Calculated properties

## non-crystalline Si3N4 functionalized with NH2 at 4.3 groups/nm² and NH at 4.3 groups/nm², surface N atom (bonded to H and Si, and to Si of the adsorbate; 0.3 Å below the adsorbate-free surface's top heavy atom) beside reacted SiHMe3 (split into C3H9Si (on N) and H (on Si)), surface concentration Γ = 0.86 nm⁻²
PBEsol ΔSCF on r2SCAN+rVV10 geometries results
remark: its lab check passed, but had no case like this; one small patch, and a learned potential made the glass; the surface is metastable, as it has a lower form; other products may be lower
N 1s XPS peak position on a binding-energy scale zeroed at the adsorbate-free surface's vacuum level and calibrated with one measured line: 401.54 eV
N 1s BE shift from the substrate signal: 0.37 eV

## Ru(0001)-(2×2) with 0.25 ML of O in hcp sites, N atom (in C2H6N; bonded to 2 C, and to 2 Ru of the surface) of the adsorbed product of the step Ti(NMe2)4 → Ti(NMe2)3* + NMe2*, surface concentration Γ = 0.99 nm⁻²
RPBE ΔSCF on r2SCAN+rVV10 geometries results
remark: its lab check passed, but had no case like this; the product may have lower forms
N 1s BE (vs. E_F, one-point calibration to experiment): 398.70 eV